First-principles data

## (101)-oriented alpha-cristobalite SiO₂ with 4.9 Q3 Si-OH surface sites per nm², band of the antisymmetric N-H stretch of NH2 bonded to N and Ru (one mode per cell) at the reacting site after the step O-Ru(EtCp)* + N2H4 → O-Ru(NHNH2)* + EtCpH (earlier: Ru(EtCp)(dmpd) binds at O-H and loses dmpd as Hdmpd; dmpd = 2,4-dimethylpentadienyl), 1.6 nm² cell
r2SCAN+rVV10 results
remark: such values missed their lab check in r2SCAN+rVV10; the product may have lower forms
harmonic wavenumber: 3494 1/cm
fundamental frequency in the Morse oscillator model: 3324 1/cm
harmonic vibrational frequency upon H-to-D isotopic substitution: 2584 1/cm

## hexagonal La₂O₃ [P3̄m1], Al–vacancy defect pair (Al_{La}–V_{O}), charge 0, at a 4-fold site of O, C1 but nearly Cs symmetry, local vibrational mode: the 2nd highest of 2
r2SCAN meta-GGA results
remark: its lab check passed, but had no case like this; may lie within the host's longitudinal optical band
harmonic wavenumber: 579 1/cm
harmonic wavenumber after ¹⁶O → ¹⁸O isotopic substitution of one oxygen atom 1.85 Å from the defect's aluminum: 566 1/cm

## Ru(0001) with no preadsorbed species, band of the umbrella of CH3 bonded to O (one mode per cell) at the reacting site before the step OMe* → O* + CH3* (earlier: OMe is adsorbed alone), 1.0 nm² cell
DFT (PBEsol) results
remark: such values missed their lab check in r2SCAN+rVV10
harmonic wavenumber: 1376 1/cm

## adsorbate-free α-Al₂O₃(0001), band of the symmetric Si-C stretch of CH3 bonded to Si (mixed with the Al-O stretch of O bonded to three Al and Si; one mode per cell) at the reacting site after the step SiMe3(NMe2) → SiMe3* + NMe2*, 1.4 nm² cell
rev-vdW-DF2 results
remark: such values missed their lab check in r2SCAN+rVV10; other bonds also changed, which the equation doesn't show; the product may have lower forms
harmonic wavenumber: 641 1/cm